Simulation summary

RhSn2 (space group Fm-3m) by MS2 → theoretical VBM–CBM gap 0.00 eV [measured: RhSn2 (C16, I4/mcm): band gap = 0 eV (a metal, no gap)]
HfTaB$_4$ (space group Pmmm, orthorhombic), fixed HfZrB$_4$ cell by HSE06 hybrid DFT → theoretical VBM–CBM gap 0.00 eV
K1 Rb3 Se1 Te1 (space group No. 160) by RS-DDH → theoretical VBM–CBM gap 3.56 eV
HfV$_2$C$_3$ (space group P$\bar{3}$m1, trigonal) by BEEF-vdW → theoretical VBM–CBM gap 0.00 eV
GeHf$_2$SiSb$_2$ (space group P$\bar{4}$m2, tetragonal) by optB86b-vdW → theoretical VBM–CBM gap 0.00 eV
Nb3Rh (space group Pm-3n), -0.75% biaxial strain in the (001) plane by r2SCAN+SOC → theoretical VBM–CBM gap 0.00 eV [measured: unstrained Nb3Rh (A15, Pm-3n): band gap = 0 eV (a metal, no gap)]
Na$_2$HfCl$_2$Br$_4$ (space group C2/m, monoclinic) by DD-r2SCANH → theoretical VBM–CBM gap 6.08 eV
ordered In$_{0.5}$Al$_{0.5}$N (space group I$\bar{4}$2d, tetragonal) by revPBE0 → theoretical VBM–CBM gap 3.24 eV [measured: In0.5Al0.5N (alloy, wurtzite, P63mc): optical gap = 2.56 eV (film, sputtered on sapphire, degenerate n-type 10^20-10^21 cm-3, Burstein-Moss shifted)]
Sr$_2$CdIn$_3$ (space group Cm, monoclinic) by HSE06 hybrid DFT → theoretical VBM–CBM gap 0.00 eV
AsSe2S3F (space group P1) by evGW0@r2SCAN → theoretical VBM–CBM gap 2.06 eV
Sc$_2$ZrAl$_6$ (space group P6/mmm, hexagonal) by HSE06 hybrid DFT → theoretical VBM–CBM gap 0.00 eV
Mg$_3$Hf$_3$NiPd$_5$ (space group Cmm2, orthorhombic), under 8 GPa pressure by HSE06 hybrid DFT → theoretical VBM–CBM gap 0.00 eV